crystal	space group	case	method	remark	result	observed
HfTiC2	R-3m	Nb substituting for Ti, 1 in 7	PBE	-	a-axis lattice constant 3.191 angstrom; c-axis lattice parameter 15.59 angstrom; average distance from the impurity site to the 6 nearest atoms 2.230 angstrom; per-atom volume change ΔV/V0 0.604 %	-
orthorhombic CoFePt2	Pmmm, orthorhombic	-	PBEsol	-	Poisson's ratio (Voigt–Reuss–Hill average) 0.303; aggregate compressional wave velocity VP 4.912 km/s; polycrystalline transverse sound velocity 2.611 km/s; θD^el 367.7 K	-
RuCo4Si10	C2/m	Pd substituting for Co (site 1 of 2), 1 in 8	r²SCAN+rVV10	-	density of states within about 0.4 eV of the Fermi energy 0.335 states/eV per atom	-
B2 AlNi	-	-	PET-OMat-S (machine-learned potential)	-	formation energy -0.66 eV atom⁻¹	formation enthalpy = -28.1 kcal/mol, or -0.609 eV/atom (298 K)
cubic SrZn13	Fm-3c, cubic	neutral native strontium interstitial (Sr_i), 28-atom cell	PBEsol	-	maximum host-atom displacement Δr_max 1.664 angstrom	-
monoclinic Hf3S9SeZr2	Cm, monoclinic	2D sheet, 2 layers	r²SCAN+D3(BJ)-ATM	-	CBM depth below vacuum 5.21 eV	-
rhombohedral CsNbF6 (cesium hexafluoroniobate)	R-3, rhombohedral	-	PET-MAD-S 1.6 (machine-learned potential)	-	formation energy -3.45 eV atom⁻¹	-
WP	P-6m2	neutral P-on-W antisite, 36-atom cell, P-rich	PBEsol	-	energy of formation 2.21 eV	-
WB	C2/c	neutral W vacancy, 32-atom cell	r²SCAN	-	density of states within about 0.4 eV of the Fermi energy 0.307 states/eV per atom	-
orthorhombic Al3In3N8Y2	Cmm2, orthorhombic	-	PET-OMAD-S (machine-learned potential)	-	V/N 13.9 Å³ per atom	-
HfSSe	P3m1	-	r²SCAN	-	calculated largest Eg near the Fermi energy 0.871 eV; calculated energy gap between occupied and unoccupied states 0.871 eV	-
trigonal Ga3InSe4	P3m1, trigonal	neutral gallium-site vacancy (V_Ga) (site 2 of 3), 32-atom cell, from the pure elements	PBE+D3(BJ)	-	energy of formation 2.34 eV	-
tetragonal AgLiO	I4/mmm, tetragonal	-	SevenNet-0 (machine-learned potential)	-	formation energy -1.04 eV atom⁻¹	-
6H-ZnS	P63mc	(10-10) surface, 7.6 Å film	PBEsol	-	average nearest-neighbour interatomic distance 2.212 angstrom; film thickness measured between the outermost atomic centers 7.092 angstrom; shortest interatomic distance 2.079 angstrom	-
Bi4Sb2Te9	C2/m	-	LDA	doubtful: it includes the strain energy of another functional's geometry	formation energy -0.17 eV atom⁻¹	-
trigonal Al2AsInP2	P3m1, trigonal	(11-20) facet, 10.0 Å film	PBE0@PBE	-	CBM depth below vacuum 3.94 eV	-
rhombohedral N5NbTi4	R-3m, rhombohedral	neutral nitrogen-site vacancy (V_N) (site 1 of 3), 40-atom cell	r²SCAN	-	density of states within about 0.4 eV of the Fermi energy 0.408 states/eV per atom	-
RbCu3S2	C2/m	-	PET-MAD-S 1.6 (machine-learned potential)	-	V/N 18.6 Å³ per atom	-
orthorhombic GeO8SiSn2	Cmmm, orthorhombic	neutral oxygen-site vacancy (V_O) (next to 1 Ge, 1 Si and 1 Sn), 24-atom cell, from the pure elements	AM05	doubtful: it includes the strain energy of another functional's geometry	energy of formation 3.36 eV	-
LaYTa2O8	P2	-	PBEsol	-	formation energy -3.34 eV atom⁻¹	-
orthorhombic SiTa2Zn	Pmmm, orthorhombic	-	PBE	-	density of states within about 0.4 eV of the Fermi energy 0.445 states/eV per atom	-
β-silicon nitride	P63/m, hexagonal	(0001) facet, 4.4 Å film	HSE06@PBE	-	calculated energy band gap 2.66 eV	bulk Si3N4 (amorphous): band gap = 5.0 eV (stoichiometric)
Ge3N4	P31c	-	LDA	-	calculated largest Eg near the Fermi energy 2.389 eV; calculated energy gap between occupied and unoccupied states 2.389 eV	-
quartz (silica)	P3221, trigonal	fluorine on the oxygen site (F_O), 1 in 18	mBJ	-	total spin magnetic moment of the cell 1 Bohr magnetons; maximum site-projected spin moment 0.345 Bohr magnetons	-